Computed values

Al(NO3)3·6H2O (C2/c) by a calculation of effective masses (r2SCAN on HSE06's structure, without spin-orbit coupling) => conduction-band density of states effective mass 7.89 mₑ, hole density-of-states effective mass 26.14 mₑ, smallest vertical gap to the next band up among states near the conduction band edge 0.00 eV, electron effective mass in the lightest direction 8.65 mₑ, heaviest principal electron mass 20.33 mₑ, abs(Ec↑ − Ec↓) 0.00 eV
CaMg2As2 (P-3m1) by r²SCAN => conduction-band density of states effective mass 1.62 mₑ, hole density-of-states effective mass 0.56 mₑ, smallest vertical gap to the next band up among states near the conduction band edge 1.09 eV, electron effective mass in the lightest direction 0.29 mₑ, heaviest principal electron mass 2.35 mₑ, abs(Ec↑ − Ec↓) 0.00 eV
Sr2Ag2ZrS5 (C2/m) by r2SCAN, without spin-orbit coupling, at 300 K => conduction-band density of states effective mass 0.85 mₑ, hole density-of-states effective mass 0.76 mₑ
zinc-blende gallium phosphide by r²SCAN => conduction-band density of states effective mass 1.30 mₑ, hole density-of-states effective mass 1.39 mₑ, smallest vertical gap to the next band up among states near the conduction band edge 0.18 eV, electron effective mass in the lightest direction 0.34 mₑ, heaviest principal electron mass 0.34 mₑ, abs(Ec↑ − Ec↓) 0.00 eV [lab value: electron mass = 0.254 m_e]
monoclinic MgBi₄O₉ (P2/c) by r²SCAN => conduction-band density of states effective mass 0.97 mₑ, hole density-of-states effective mass 2.77 mₑ, smallest vertical gap to the next band up among states near the conduction band edge 0.74 eV, electron effective mass in the lightest direction 0.76 mₑ, heaviest principal electron mass 1.31 mₑ, abs(Ec↑ − Ec↓) 0.00 eV
luzonite-type In₀.₇₅Ga₀.₂₅As (P4̄3m) by r2SCAN+rVV10, without spin-orbit coupling, at 300 K => conduction-band density of states effective mass 0.02 mₑ, hole density-of-states effective mass 1.49 mₑ
orthorhombic SrSi₂O₅ (Cmce) by r²SCAN => conduction-band density of states effective mass 0.45 mₑ, hole density-of-states effective mass 3.99 mₑ, smallest vertical gap to the next band up among states near the conduction band edge 0.55 eV, electron effective mass in the lightest direction 0.39 mₑ, heaviest principal electron mass 0.58 mₑ, abs(Ec↑ − Ec↓) 0.00 eV
K3Se2S (P-62m) by r2SCAN, without spin-orbit coupling, at 300 K => conduction-band density of states effective mass 0.94 mₑ, hole density-of-states effective mass 3.33 mₑ